Simulation summary

Hf0.5Zr0.5O2, orthorhombic, space group Pbcn (No. 60), +2% biaxial strain relative to the polar phase's (101) plane, lowest-energy orientation for this phase, one Hf16Zr16O64 SQS cell by HSE06 on r2SCAN+rVV10 geometries (remark: not checked against measurements) => highest filled level relative to the polar Pca21 film's (aligned at the anions) -0.39 eV, lowest empty level relative to the polar Pca21 film's (aligned at the anions) 0.39 eV
bixbyite indium oxide (space group Ia-3), H_i-N_O complex, total magnetic moment 1 μB for q = +3 and 0 μB for q = +2, metastable configuration at q = +3 by DFT-r2SCAN (remark: it has rearranged away from the named sites; one charge is never the lowest (negative U); the pair isn't bound at some charges; one vibration describes it poorly; one charge would lose its carrier to a band; the host also self-traps holes; such barriers missed their lab check, and real ones can be far lower) => classical capture barrier from the configuration-coordinate curves (hole capture at charge +2) 0.35 eV
gas-phase dissociative ionization e⁻ + PdCpF → PdCp + F⁺ + 2 e⁻ by CCSD(T)//ωB97X-D3(BJ) (remark: not checked against measurements; a ground state's spin is unsure; a structure keeps a stray imaginary mode) => thermochemical threshold energy at 0 K 21.12 eV
hydroxylated anatase TiO2 (001) facet with 4.7 singly coordinated OH groups per nm², N atom (in C6H18N3Zr; bonded to 2 C and Zr) of the adsorbed product of the step O-H* + Zr(NMe2)4 → O-Zr(NMe2)3* + HNMe2, surface coverage 0.78 nm⁻² by r2SCAN on r2SCAN+rVV10 geometries (remark: the real surface's full reconstruction is left out; the product may have lower forms) => Bader charge of N (ground state) -1.27 e, Bader charge of N (with the core hole, counting its charge) -1.21 e, adsorbate's gain of Bader electrons with the core hole (which overstates the charge transfer) 0.29
nonpolar Pbcn phase of Hf0.5Zr0.5O2 with 6.25% cation-site Sc and 3.12% anion-site Cl substitution, zero pressure, one Hf15Zr15Sc2O62Cl2 SQS by HSE06 on r2SCAN+rVV10 geometries (remark: not checked against measurements) => highest filled level relative to the polar Pca21 phase's (aligned at the anions) -0.32 eV, lowest empty level relative to the polar Pca21 phase's (aligned at the anions) 0.22 eV
bilayer of boron phosphide on WSSe (S-W-Se from the bottom) in AbA Ab stacking, registry given bottom first, anions in caps, strained to a shared lattice constant a by optB86b-vdW (remark: not checked against measurements; sensitive to the choice of valence shells) => energy relative to AbA Bc stacking 48.84 meV per unit cell, interlayer spacing between the facing atomic planes 3.708 Å
amorphous In-Ga-Zn oxide (In:Ga:Zn = 1:3:2), O atom (neighbours Ga at 1.84 Å (which has 4 O), Ga at 1.90 Å (5 O), In at 2.11 Å (5 O); 2.9 Å from the defect) at an O vacancy (charge +2; the missing O was bonded to 2 Ga and 1 Zn; nearest metals Ga at 1.9 Å, Zn at 2.6 Å, Ga at 2.6 Å, Ga at 3.3 Å and Zn at 3.4 Å) by HSE06 on r2SCAN geometries (remark: such values missed their lab check; a learned potential made the glass) => quadrupole coupling C_Q of ¹⁷O 7.25 MHz, field-gradient asymmetry η 0.13
(Si2O)≡Si• + Br near the interface of HfO2/SiO2 on Si(001), distance from interface 4 0.5 Å, within Si, underside (001) face adjoining SiO2 by DFT-r2SCAN (remark: one site in one model; the site was built around H, so may be tight; a lower structure may be missing; its depth differs with its charge; not checked against measurements) => binding energy (positive if bound) relative to a free Br atom (charge 0 before and after) 3.84 eV, binding energy (positive if bound) relative to a free Br atom (Fermi level at the VBM of Si) 3.84 eV, binding energy (positive if bound) relative to a free Br atom (Fermi level at mid-gap of Si) 3.84 eV, binding energy (positive if bound) relative to a free Br atom (Fermi level at the CBM of Si) 3.84 eV
InP (indium phosphide) (space group F-43m), mode I cleavage on (111), interlayer spacing 2.56 Å at the cut, In termination on one face and P on the other by DFT-r2SCAN (remark: may depend on the slab's thickness; on a k-mesh that may miss the band edges) => computed band gap (rigidly separated, far apart) 0.00 eV
amorphous In-Ga oxide (In:Ga = 2:1), O atom (bonded to 2 In and 1 Ga; 2.79 Å from the defect) at interstitial H (charge -1; as a hydroxyl; nearest metals Ga at 2.3 Å, Ga at 2.4 Å, In at 2.6 Å, In at 2.8 Å and Ga at 3.0 Å) by DFT-r2SCAN (remark: not checked against measurements; a learned potential made the glass; it may ionize in a larger cell; metals trap two of the electrons, and in HSE06 such forms are almost never as stable as charge +1; includes a lasting rearrangement of the glass; without the cell's charged background, about 0.2 eV higher per unit of positive charge; with the core hole its sign may differ) => initial-state O 1s binding-energy shift (relative to its element's mean in the defect-free film) -0.81 eV, initial-state O 1s binding-energy shift (relative to the same atom without the defect) -0.34 eV
gallium zinc oxide (amorphous, 1 Ga per 2 Zn), O atom (bonded to 1 Ga and 3 Zn at 1.90 to 2.19 Å), pristine structure from quench run 3 by HSE06 on r2SCAN geometries (remark: such values missed their lab check; a learned potential made the glass) => quadrupole coupling C_Q of ¹⁷O 3.15 MHz
O vacancy near the SiO2/polar-GaN interfaces, depth 1.2 Å in a-SiO2 from interface 1 with the Ga face (0001) of GaN by HISS (remark: one site in one model; the same calculation in HSE06 missed its lab check) => transition level above valence band of GaN (+2/0) 2.90 eV
ZnInGaO4 (space group R3m), interstitial F, ordered model, charge -1, no free-carrier scattering, 1e20 defects/cm³ by HSE06 (partly with r2SCAN force constants) + T-matrix and Boltzmann transport (remark: the same calculation in r2SCAN missed its lab check on dopants that give free carriers; the defect's scattering is probably a little low; the real, disordered material conducts heat much less well) => mean phonon-defect scattering rate (1 THz) 0.47 ns⁻¹, mean phonon-defect scattering rate (1.5 THz) 2.9 ns⁻¹
RhF6 adsorbed on Si-terminated MnP-type RhSi(011) (axes b < a < c) precovered with 3.8 N(CH3)2 per nm², 1.58 nm² cell by optB88-vdW//rev-vdW-DF2 (remark: the same calculation in rev-vdW-DF2 missed its lab check on clean surfaces; the layer rearranges into a higher form than its reference, and a lower one may exist) => adsorption energy (negative if bound) -7.23 eV
wurtzite GaN (space group P63mc), B on Ga's site next to a vacancy of Ga, charge -1, C1 symmetry, atom: the defect's B, with 4 N as neighbours by DFT-r2SCAN => on-site force constant (stiffest axis, with all other atoms held) 19.1 eV/Å², on-site force constant (middle axis, with all other atoms held) 16.0 eV/Å², on-site force constant (softest axis, with all other atoms held) 13.9 eV/Å²
W-on-Ga substitutional defect near the amorphous Al2O3/amorphous InGa3Zn2O8 heterointerface, at a depth of 0.6 Å in amorphous InGa3Zn2O8 from interface 1, 4-fold coordinated by O by TASK (remark: one site in one model; a metastable level in HSE06; the glass itself may hold the carrier; includes a wider rearrangement of the stack; not converged with the cell's size) => transition level above valence band of amorphous InGa3Zn2O8 (+2/+1) 2.54 eV
H-passivated Ge(111) (one H per top Ge atom) in which 2.4 H/nm² have been swapped for F, reaction H(surface) + 1/2 F2(g) → F(surface) + 1/2 H2(g), 1.25 nm² surface cell by r2SCAN+rVV10 (remark: this method missed its lab check on metals) => mean reaction energy (from zero up to this coverage) -3.21 eV
bare Ni(111) substrate, ordered monolayer of the alkyne C8H6 (R-C≡CH → RCC* + ½ H2, R = phenyl), surface density 3.85 molecules per nm², 2 in each cell by BEEF-vdW on rev-vdW-DF2 geometries (remark: not checked against measurements; uncertain by about 0.2 μB) => change in the ferromagnetic slab's spin moment on coating -1.3 μB per molecule
aqueous-phase Si–C scission by H3PO4 in the Si(OH)2F-CH2SiH3 cluster model of SiC or SiCO, with 3 extra explicit water molecules and 1 M etchant, via an associative route by ωB97M-V/SMD//B3LYP-D4 (remark: this method missed its lab check) => gas-phase electronic part of the Gibbs energy barrier at 25 °C -2.6 kJ/mol, continuum solvation part of the Gibbs energy barrier at 25 °C 101.7 kJ/mol, zero-point part of the Gibbs energy barrier at 25 °C 2.7 kJ/mol, thermal enthalpy part of the Gibbs energy barrier at 25 °C -6.4 kJ/mol, entropic (-TΔS) part of the Gibbs energy barrier at 25 °C 69.7 kJ/mol
CH2CCHCHCHCHCC on the θ-CuAl2(101) surface terminated by Al and Cu by rev-vdW-DF2 => shortest bond from adsorbate C to surface Al 2.00 Å, shortest bond from adsorbate C to surface Cu 2.06 Å, longest C-C bond length within the adsorbate 1.51 Å
single Mo adatom on the mixed Mo–Si-terminated C11b MoSi2(103) surface, without surface reconstruction by RPBE (remark: the same calculation in r2SCAN missed its lab check on pure metals' adatoms; its lowest form is Mo on Si's site plus Si adatom; this ideal face wouldn't be stable in equilibrium; may not be converged with the cell's size) => activation energy of diffusion, formation plus migration (along [010], stoichiometric crystal at 300 °C) 2.47 eV
a-SiO2 (4.1 OH/nm²), band of the antisymmetric C-H stretch of CH3 bonded to C (2 modes per cell) at the reacting site before the step O-H* + O-Si(nPr)Cl2* → (O)2Si(nPr)Cl* + HCl (earlier: Si(nPr)Cl3 binds at O-H and loses Cl as HCl), cell area 1.5 nm² by DFT-PBEsol (remark: such values missed their lab check in r2SCAN+rVV10; one small patch, and a learned potential made the glass) => harmonic wavenumber (intensity-weighted mean) 3030 cm-1
short-circuited CoAl(001)/Zn0.67Mg0.33O(0001)/CoAl(001) capacitor with a wurtzite film and Al-terminated electrodes, 8 cation planes thick, ordered alloy with zigzag chains of the rarer cation, CsCl-type CoAl strained to fit the film, single domain, at the interface that the polarization points toward by r2SCAN+rVV10 (remark: not checked against measurements; an interface reacted; the film reconstructed here) => distance from the film's outermost cations to the electrode's first plane 2.57 Å, buckling of the electrode's first plane 0.32 Å, Bader charge of the nearer half of the electrode 4.52 e/nm², mean Bader charge of the film's outermost O -1.51 e, greatest height of the film's O beyond its outermost cations 1.31 Å
bare Pt(111) substrate, ordered monolayer of the alkyne C8H6 (R-C≡CH → RCC* + ½ H2, R = phenyl), surface density 3.75 molecules per nm², 1 in each cell by optB88-vdW on rev-vdW-DF2 geometries (remark: not checked against measurements) => reaction energy per molecule (from the uncoated surface and the gas, negative if favourable) -1.65 eV